[ωB97M-V//ωB97X-D3(BJ)] gas-phase dissociative ionization e⁻ + GaCl2(iPr-amd) → GaCl2⁺ + iPr-amd + 2 e⁻, iPr-amd: N,N'-diisopropylacetamidinato (remark: not checked against measurements): minimum energy thermochemically required for the reaction at 0 K = 12.39 eV
[rev-vdW-DF2] reaction Rh(EtCp)(cod)* → Rh(EtCp)* + cod* on Rh(111) precovered with 10.2 H per nm², 1.57 nm² cell, cod: 1,5-cyclooctadiene (remark: this method missed its lab check on clean surfaces' barriers; DFT didn't follow the whole path; the clean surface's value is doubtful): change in transition-state energy from the clean surface, with both energies relative to the gas = 0.11 eV
[ωB97M-V//ωB97X-D3(BJ)] gas-phase dissociation SnCpCl3⁻ → SnCpCl2⁻ + Cl (remark: not checked against measurements): dissociation energy D_0 = 1.91 eV
[r2SCAN ΔSCF on r2SCAN+rVV10 geometries] amorphous HfO2 surface with OH at an areal density of 6.7 nm⁻², C atom (in C6H18N3Zr; bonded to 3 H and N; one of 6 alike) of the adsorbed product of the step O-H* + Zr(NMe2)4 → O-Zr(NMe2)3* + HNMe2, adsorbed at a surface density of 0.84 × 10¹⁴ per cm² (remark: its lab check passed, but had no case like this; one small patch, and a learned potential made the glass; the product may have lower forms): C 1s BE (vs. E_vac of the adsorbate-free surface, one-point calibration to experiment) = 289.64 eV
[DFT-r2SCAN] cubic NiAl (No. 221), yttrium diffusion via vacancies, substitutional on the Al site, paired with V_Al (remark: this method missed its lab check): Q at fixed vacancy concentration = 1.63 eV
[HSE06 on r2SCAN geometries] amorphous In-Ga-Zn oxide (In:Ga:Zn = 1:3:2), O atom (bonded to 1 In, 1 Ga and 2 Zn; 3.59 Å from the defect) at interstitial H (charge -1; as a hydroxyl; nearest metals Zn at 2.4 Å, Ga at 2.4 Å, In at 2.7 Å, Zn at 2.8 Å and Zn at 2.8 Å) (remark: such values missed their lab check; a learned potential made the glass; metals trap two of the electrons, and in HSE06 such forms are almost never as stable as charge +1): NQCC C_Q for ¹⁷O = -3.00 MHz
[r2SCAN+rVV10] normal Si-Si bond close to the Si(001)/SiO2 interface in model 2, 1.9 Å into the Si from interface 1, total charge 0, reaction: Si-Si + HF → Si-F + H-Si (remark: one path at one site in one model; an end point may not be fully relaxed; the reactants have a lower arrangement; not checked against measurements): relative energy of the initial state (zero: separated neutral site and HF gas molecule) = -0.28 eV
[HSE06 ΔSCF on r2SCAN geometries] zinc-blende ZnSe, zinc divacancy (VZn–VZn), charge -2, atom: Se with 1 Se at 2.44 Å and 2 Zn at 2.49 Å, 1.9 Å from the defect (remark: such values missed their lab check, which had only other elements): Se 3d core-level binding energy shift from the defect-free crystal = -0.09 eV
[HSE06 ΔSCF] Si0.5Ge0.5 grown pseudomorphically on Si(001), Ge atom (bonded to 1 H at 1.67 Å, 1 Si at 2.37 Å and 2 Ge at 2.41 Å; bonded to the added H; 0.9 Å into the Si0.5Ge0.5 from the interface) at interstitial H (charge +1; at the interface) in a stack (remark: atoms' shifts narrowly missed their lab check; one small model of the interface): ΔBE (Ge 2p, same atom, with defect minus without) = 0.99 eV
[DFT-r2SCAN] trigonal Ta2N (No. 162), interstitial helium (He_i), another low-energy site, He with 4 Ta and 1 N neighbors, 1.72 Å from the nearest ideal Ta lattice position: nearest He–Ta separation = 1.87 Å, nearest He–N separation = 2.35 Å
[DFT-r2SCAN] orthorhombic Mo2C (No. 60), Ti impurity, rich limits from the elemental reference phases or the onset of spontaneous vacancy formation, neglecting secondary compound phases (remark: this method missed its lab check): equilibrium E_a for Mo-vacancy-assisted diffusion from the ground-state site, Mo-rich = 5.17 eV, equilibrium activation energy Q for diffusion via Mo vacancies in the C-rich limit, measured from its lowest-energy site = 4.92 eV
[rev-vdW-DF2] SiF2CH3 adsorbed on the Si/Ti termination of Ti5Si3(0001) (remark: this method missed its lab check; the program warned about an electronic state): formation energy w.r.t. CH4(g) + SiH4(g) + HF(g) + H2(g) = -4.15 eV